Calculated properties

compound & space group & system & functional & remark & result \\
\hline
monoclinic C$_{4}$HClN$_{2}$S$_{2}$ & #14 & under an applied pressure of 1 GPa & PET-OMat-S+D3(BJ) (machine-learned potential) & - & lowest zone-center optical phonon frequency (negative if imaginary) 45.14 1/cm \\
cubic PtAg$_{7}$ & #225 & - & vdW-DF-cx & doubtful: it includes the strain energy of another functional's geometry & formation enthalpy -0.01 eV per atom \\
tetragonal Ni$_{8}$Ga & #139 & - & r2SCAN+rVV10 & - & net spin moment 0.47 μB/atom \\
orthorhombic Ga$_{3}$BP$_{4}$ & #38 & - & DFT-PBEsol & - & calculated direct gap E$_{g}$,dir 0.803 eV \\